Relaxed structures from a DFT study of the reaction Zn(C2H5)2(g) + H* → ZnC2H5* + C2H6(g) (exchange with a surface group; the molecule's C atom bonds to the surface group's H atom, and the rest of the molecule stays on the surface) at a surface P atom on H-covered In0.5Ga0.5P(001)-2×2; one H on each dimer

They can include metastable forms, forms that only their symmetry keeps from distorting, and reference structures, such as a clean host or a free molecule. Many lattices were held, and may come from another functional. Learned potentials proposed many of the starting structures, and made any amorphous part.

A slab (4 C, 12 Ga, 26 H, 12 In, 32 P and 1 Zn atoms), relaxed in r2SCAN+rVV10 with the first 28 atoms held:
87
Lattice="11.3226 0 0 0 11.3226 0 0 0 27.5" pbc="T T F"
H 0.646 0.646 6
H 6.308 0.646 6
H 2.184 2.184 6
H 7.846 2.184 6
H 5.015 5.015 6
H 10.676 5.015 6
H 0.646 6.308 6
H 6.308 6.308 6
H 2.184 7.846 6
H 7.846 7.846 6
H 5.015 10.676 6
H 10.676 10.676 6
P 1.415 1.415 6.929
P 7.077 1.415 6.929
P 4.246 4.246 6.929
P 9.907 4.246 6.929
P 1.415 7.077 6.929
P 7.077 7.077 6.929
P 4.246 9.907 6.929
P 9.907 9.907 6.929
Ga 2.831 0 8.344
In 8.492 0 8.344
Ga 0 2.831 8.344
Ga 5.661 2.831 8.344
In 2.831 5.661 8.344
Ga 8.492 5.661 8.344
In 0 8.492 8.344
In 5.661 8.492 8.344
P 4.237 1.453 9.662
P 1.408 4.13 9.735
P 7.231 4.105 9.654
P 9.932 1.563 9.811
P 9.8 7.073 9.769
P 4.151 7.182 9.826
P 7.12 9.901 9.849
P 1.478 10.016 9.772
Ga 0.03 0.095 11.003
Ga 2.856 2.803 11.007
In 5.743 5.637 10.997
Ga 8.583 8.596 11.085
In 5.689 0.077 11.33
Ga 8.544 2.886 11.29
In 0.009 5.633 11.262
In 2.847 8.632 11.445
P 1.507 1.387 12.291
P 4.217 4.167 12.34
P 7.154 7.235 12.336
P 9.968 10.026 12.311
P 7.173 1.566 12.824
P 9.842 4.247 12.78
P 1.468 7.018 12.904
P 4.375 9.933 13.002
Ga 5.46 2.962 13.929
Ga 3.111 5.561 13.892
Ga 5.829 8.3 13.931
Ga 8.745 11.307 13.889
In 0.091 2.645 13.98
In 8.487 5.98 14.076
In 11.14 8.616 14.112
In 2.842 0.293 14.175
P 7.714 9.367 15.04
P 2.244 3.677 15.15
P 6.349 4.917 15.059
P 4.832 6.532 15.209
P 0.658 10.755 15.315
P 10.309 0.888 15.445
P 3.866 2.18 15.523
P 9.248 7.847 15.64
H 2.985 9.051 15.96
H 7.319 9.82 16.323
H 6.531 4.579 16.42
H 1.953 4.096 16.47
H 1.993 6.808 16.578
H 0.886 10.452 16.673
H 0.861 8.089 17.022
C 2.987 8.707 17.007
C 1.865 7.687 17.223
Zn 4.743 7.934 17.428
H 7.168 7.209 17.633
H 2.819 9.599 17.624
H 1.845 7.318 18.254
C 6.362 7.377 18.36
H 5.726 5.284 18.548
H 6.721 8.174 19.022
C 6.12 6.097 19.17
H 7.037 5.722 19.642
H 5.391 6.256 19.971

A slab (4 C, 12 Ga, 26 H, 12 In, 32 P and 1 Zn atoms), relaxed in r2SCAN+rVV10 with the first 28 atoms held:
87
Lattice="11.3226 0 0 0 11.3226 0 0 0 27.5" pbc="T T F"
H 0.646 0.646 6
H 6.308 0.646 6
H 2.184 2.184 6
H 7.846 2.184 6
H 5.015 5.015 6
H 10.676 5.015 6
H 0.646 6.308 6
H 6.308 6.308 6
H 2.184 7.846 6
H 7.846 7.846 6
H 5.015 10.676 6
H 10.676 10.676 6
P 1.415 1.415 6.929
P 7.077 1.415 6.929
P 4.246 4.246 6.929
P 9.907 4.246 6.929
P 1.415 7.077 6.929
P 7.077 7.077 6.929
P 4.246 9.907 6.929
P 9.907 9.907 6.929
Ga 2.831 0 8.344
In 8.492 0 8.344
Ga 0 2.831 8.344
Ga 5.661 2.831 8.344
In 2.831 5.661 8.344
Ga 8.492 5.661 8.344
In 0 8.492 8.344
In 5.661 8.492 8.344
P 4.238 1.452 9.659
P 1.405 4.133 9.739
P 7.235 4.103 9.657
P 9.931 1.563 9.81
P 9.798 7.074 9.768
P 4.153 7.179 9.823
P 1.477 10.016 9.768
P 7.117 9.904 9.853
Ga 0.028 0.094 10.997
Ga 2.859 2.803 11.004
In 5.744 5.639 10.999
Ga 8.58 8.595 11.086
In 5.709 0.109 11.334
Ga 8.55 2.884 11.303
In 11.306 5.619 11.267
In 2.848 8.63 11.432
P 1.498 1.394 12.283
P 4.258 4.125 12.331
P 7.168 7.221 12.34
P 9.971 10.022 12.307
P 9.817 4.258 12.807
P 7.184 1.583 12.852
P 1.467 7.01 12.884
P 4.371 9.948 12.98
Ga 3.092 5.508 13.806
Ga 5.885 8.384 13.885
Ga 8.764 11.32 13.882
In 0.074 2.642 13.973
Ga 5.545 3.083 14.02
In 2.858 0.322 14.149
In 11.103 8.572 14.094
In 8.321 5.875 14.155
P 4.909 6.487 15.018
P 7.74 9.384 15.034
P 2.245 3.671 15.135
P 0.692 10.704 15.281
P 6.367 4.838 15.429
P 10.352 0.854 15.454
P 3.866 2.186 15.517
P 9.22 7.82 15.625
H 7.313 9.849 16.302
H 1.944 4.126 16.444
H 0.936 10.408 16.643
Zn 3.768 6.704 16.941
H 0.719 6.289 17.015
H 0.961 8.012 17.268
H 6.752 7.531 17.415
C 1.021 7.036 17.759
C 2.418 6.76 18.322
H 5.386 8.259 18.288
C 6.316 7.686 18.406
H 5.426 5.691 18.546
H 0.253 7.029 18.54
H 2.443 5.795 18.844
H 7.005 8.324 18.966
C 6.084 6.361 19.116
H 2.696 7.516 19.065
H 7.024 5.818 19.24
H 5.635 6.502 20.102

A slab (4 C, 12 Ga, 26 H, 12 In, 32 P and 1 Zn atoms), relaxed in r2SCAN+rVV10 with the first 28 atoms held:
87
Lattice="11.3226 0 0 0 11.3226 0 0 0 27.5" pbc="T T F"
H 0.646 0.646 6
H 6.308 0.646 6
H 2.184 2.184 6
H 7.846 2.184 6
H 5.015 5.015 6
H 10.676 5.015 6
H 0.646 6.308 6
H 6.308 6.308 6
H 2.184 7.846 6
H 7.846 7.846 6
H 5.015 10.676 6
H 10.676 10.676 6
P 1.415 1.415 6.929
P 7.077 1.415 6.929
P 4.246 4.246 6.929
P 9.907 4.246 6.929
P 1.415 7.077 6.929
P 7.077 7.077 6.929
P 4.246 9.907 6.929
P 9.907 9.907 6.929
Ga 2.831 0 8.344
In 8.492 0 8.344
Ga 0 2.831 8.344
Ga 5.661 2.831 8.344
In 2.831 5.661 8.344
Ga 8.492 5.661 8.344
In 0 8.492 8.344
In 5.661 8.492 8.344
P 4.24 1.455 9.667
P 1.409 4.129 9.735
P 7.234 4.103 9.652
P 9.934 1.56 9.808
P 9.799 7.073 9.772
P 4.154 7.179 9.823
P 7.118 9.904 9.849
P 1.482 10.013 9.77
Ga 0.034 0.092 10.998
Ga 2.863 2.809 11.011
In 5.749 5.638 10.995
Ga 8.574 8.595 11.087
In 5.701 0.086 11.336
Ga 8.547 2.884 11.287
In 0.01 5.627 11.264
In 2.854 8.629 11.441
P 1.503 1.391 12.286
P 4.225 4.175 12.346
P 7.146 7.238 12.339
P 9.961 10.032 12.306
P 7.187 1.572 12.836
P 9.841 4.237 12.783
P 1.479 7.011 12.893
P 4.395 9.921 12.995
Ga 5.485 2.988 13.933
Ga 3.151 5.589 13.905
Ga 8.753 11.301 13.911
In 0.089 2.633 13.988
Ga 5.831 8.285 13.964
In 2.842 0.26 14.132
In 8.469 5.964 14.068
In 11.124 8.588 14.076
P 7.728 9.354 15.041
P 2.226 3.706 15.131
P 6.315 4.958 15.087
P 4.806 6.582 15.284
P 0.686 10.702 15.296
P 10.35 0.854 15.467
P 3.828 2.185 15.462
P 9.253 7.823 15.628
H 7.119 1.283 16.152
H 7.342 9.802 16.324
H 6.532 4.598 16.441
H 1.958 4.088 16.467
H 0.933 10.381 16.651
H 5.958 0.174 16.856
C 6.599 1.037 17.093
Zn 5.404 2.519 17.57
H 4.135 4.705 17.741
H 8.263 11.151 17.891
C 7.618 0.671 18.175
H 8.286 1.509 18.395
C 4.601 4.045 18.486
H 6.37 5.304 18.777
H 7.125 0.398 19.113
H 3.77 3.661 19.094
C 5.559 4.857 19.363
H 5.051 5.683 19.878
H 6.03 4.238 20.133

A slab (4 C, 12 Ga, 26 H, 12 In, 32 P and 1 Zn atoms), relaxed in r2SCAN+rVV10 with the first 28 atoms held:
87
Lattice="11.3226 0 0 0 11.3226 0 0 0 27.5" pbc="T T F"
H 0.646 0.646 6
H 6.308 0.646 6
H 2.184 2.184 6
H 7.846 2.184 6
H 5.015 5.015 6
H 10.676 5.015 6
H 0.646 6.308 6
H 6.308 6.308 6
H 2.184 7.846 6
H 7.846 7.846 6
H 5.015 10.676 6
H 10.676 10.676 6
P 1.415 1.415 6.929
P 7.077 1.415 6.929
P 4.246 4.246 6.929
P 9.907 4.246 6.929
P 1.415 7.077 6.929
P 7.077 7.077 6.929
P 4.246 9.907 6.929
P 9.907 9.907 6.929
Ga 2.831 0 8.344
In 8.492 0 8.344
Ga 0 2.831 8.344
Ga 5.661 2.831 8.344
In 2.831 5.661 8.344
Ga 8.492 5.661 8.344
In 0 8.492 8.344
In 5.661 8.492 8.344
P 4.239 1.454 9.666
P 1.409 4.129 9.735
P 7.235 4.102 9.652
P 9.933 1.561 9.809
P 9.8 7.073 9.773
P 4.154 7.179 9.823
P 7.119 9.902 9.849
P 1.479 10.015 9.771
Ga 0.029 0.093 11.001
Ga 2.862 2.809 11.01
In 5.748 5.636 10.993
Ga 8.577 8.595 11.088
In 5.702 0.087 11.333
Ga 8.547 2.883 11.29
In 0.007 5.625 11.264
In 2.85 8.629 11.438
P 1.499 1.395 12.287
P 4.227 4.173 12.344
P 7.145 7.237 12.337
P 9.957 10.036 12.313
P 7.187 1.573 12.838
P 9.84 4.237 12.788
P 1.476 7.01 12.891
P 4.394 9.922 12.989
Ga 5.49 2.991 13.934
Ga 3.147 5.587 13.899
Ga 8.749 11.307 13.923
In 0.087 2.633 13.997
Ga 5.826 8.285 13.957
In 2.847 0.266 14.127
In 8.467 5.968 14.07
In 11.125 8.59 14.076
P 7.721 9.356 15.041
P 2.228 3.706 15.132
P 6.308 4.967 15.09
P 4.796 6.587 15.278
P 0.699 10.7 15.294
P 10.359 0.848 15.475
P 3.835 2.187 15.461
P 9.251 7.829 15.629
H 6.496 0.687 16.172
H 7.329 9.791 16.327
H 7.627 2.005 16.412
H 6.524 4.61 16.445
H 1.969 4.099 16.468
H 0.948 10.377 16.648
C 6.887 1.379 16.935
Zn 5.436 2.547 17.567
H 8.422 0.003 17.71
H 4.092 4.638 17.977
C 7.571 0.602 18.063
H 2.465 2.665 18.333
C 4.337 3.774 18.612
H 6.875 11.244 18.563
H 7.963 1.275 18.832
C 3.052 3.127 19.137
H 4.92 4.18 19.448
H 2.396 3.848 19.641
H 3.266 2.333 19.859

A slab (4 C, 12 Ga, 26 H, 12 In, 32 P and 1 Zn atoms), relaxed in r2SCAN+rVV10 with the first 28 atoms held:
87
Lattice="11.3226 0 0 0 11.3226 0 0 0 27.5" pbc="T T F"
H 0.646 0.646 6
H 6.308 0.646 6
H 2.184 2.184 6
H 7.846 2.184 6
H 5.015 5.015 6
H 10.676 5.015 6
H 0.646 6.308 6
H 6.308 6.308 6
H 2.184 7.846 6
H 7.846 7.846 6
H 5.015 10.676 6
H 10.676 10.676 6
P 1.415 1.415 6.929
P 7.077 1.415 6.929
P 4.246 4.246 6.929
P 9.907 4.246 6.929
P 1.415 7.077 6.929
P 7.077 7.077 6.929
P 4.246 9.907 6.929
P 9.907 9.907 6.929
Ga 2.831 0 8.344
In 8.492 0 8.344
Ga 0 2.831 8.344
Ga 5.661 2.831 8.344
In 2.831 5.661 8.344
Ga 8.492 5.661 8.344
In 0 8.492 8.344
In 5.661 8.492 8.344
P 4.238 1.454 9.669
P 1.411 4.127 9.733
P 7.237 4.102 9.653
P 9.935 1.559 9.808
P 9.801 7.071 9.773
P 4.154 7.179 9.822
P 7.119 9.903 9.849
P 1.48 10.018 9.774
Ga 0.039 0.103 11.005
Ga 2.857 2.806 11.016
In 5.747 5.635 10.993
Ga 8.576 8.593 11.086
In 5.7 0.084 11.337
Ga 8.554 2.884 11.288
In 0.008 5.619 11.261
In 2.855 8.632 11.439
P 1.485 1.415 12.307
P 4.23 4.168 12.342
P 7.139 7.243 12.338
P 9.967 10.029 12.304
P 7.189 1.575 12.836
P 9.85 4.229 12.785
P 1.486 6.998 12.887
P 4.384 9.93 12.996
Ga 5.473 2.979 13.944
Ga 3.154 5.575 13.904
Ga 8.765 11.31 13.898
In 8.459 5.945 14.049
Ga 5.816 8.289 13.956
In 2.86 0.306 14.14
In 0.094 2.662 14.055
In 11.163 8.6 14.06
P 7.707 9.382 15.03
P 6.306 4.961 15.095
P 2.27 3.689 15.16
P 4.798 6.587 15.28
P 0.704 10.704 15.296
P 10.351 0.836 15.479
P 3.877 2.172 15.518
P 9.246 7.849 15.572
H 10.892 5.105 16.132
H 9.581 3.93 16.191
H 7.337 9.823 16.324
H 6.511 4.593 16.447
H 2.003 4.112 16.482
H 0.941 10.364 16.649
C 10.15 4.648 16.805
Zn 8.877 5.997 17.477
H 0.15 3.07 17.593
C 10.844 3.898 17.947
H 6.642 7.068 17.916
H 8.347 8.916 18.39
H 0.16 4.566 18.534
H 10.116 3.462 18.638
C 7.522 6.895 18.553
C 7.994 8.219 19.159
H 7.184 6.218 19.347
H 7.197 8.728 19.715
H 8.827 8.074 19.853

A slab (2 C, 12 Ga, 20 H, 12 In, 32 P and 1 Zn atoms), relaxed in r2SCAN+rVV10 with the first 28 atoms held:
79
Lattice="11.3226 0 0 0 11.3226 0 0 0 27.5" pbc="T T F"
H 0.646 0.646 6
H 6.308 0.646 6
H 2.184 2.184 6
H 7.846 2.184 6
H 5.015 5.015 6
H 10.676 5.015 6
H 0.646 6.308 6
H 6.308 6.308 6
H 2.184 7.846 6
H 7.846 7.846 6
H 5.015 10.676 6
H 10.676 10.676 6
P 1.415 1.415 6.929
P 7.077 1.415 6.929
P 4.246 4.246 6.929
P 9.907 4.246 6.929
P 1.415 7.077 6.929
P 7.077 7.077 6.929
P 4.246 9.907 6.929
P 9.907 9.907 6.929
Ga 2.831 0 8.344
In 8.492 0 8.344
Ga 0 2.831 8.344
Ga 5.661 2.831 8.344
In 2.831 5.661 8.344
Ga 8.492 5.661 8.344
In 0 8.492 8.344
In 5.661 8.492 8.344
P 4.237 1.455 9.66
P 1.403 4.135 9.74
P 7.236 4.102 9.656
P 9.932 1.562 9.81
P 9.796 7.076 9.768
P 4.154 7.177 9.823
P 1.478 10.016 9.768
P 7.116 9.906 9.855
Ga 0.032 0.094 10.999
Ga 2.859 2.809 11.005
In 5.747 5.638 10.999
Ga 8.579 8.596 11.088
In 5.706 0.109 11.337
Ga 8.55 2.882 11.301
In 11.302 5.621 11.269
In 2.848 8.629 11.429
P 1.5 1.396 12.283
P 4.261 4.128 12.337
P 7.17 7.219 12.341
P 9.972 10.023 12.309
P 9.814 4.258 12.808
P 7.184 1.584 12.852
P 1.466 7.011 12.885
P 4.368 9.948 12.979
Ga 3.092 5.51 13.809
Ga 5.886 8.388 13.882
Ga 8.763 11.32 13.885
In 0.072 2.641 13.972
Ga 5.549 3.086 14.025
In 2.856 0.322 14.149
In 11.101 8.572 14.097
In 8.321 5.876 14.159
P 4.917 6.493 15.022
P 7.74 9.383 15.036
P 2.247 3.67 15.136
P 0.694 10.702 15.282
P 6.368 4.839 15.438
P 10.354 0.854 15.455
P 3.868 2.185 15.515
P 9.218 7.82 15.629
H 7.308 9.848 16.301
H 1.946 4.121 16.446
H 0.939 10.405 16.644
Zn 3.735 6.681 16.916
H 0.711 6.248 17.042
H 0.949 7.974 17.281
C 1.019 7.001 17.777
C 2.424 6.736 18.33
H 0.262 6.997 18.569
H 2.461 5.777 18.858
H 2.706 7.502 19.059
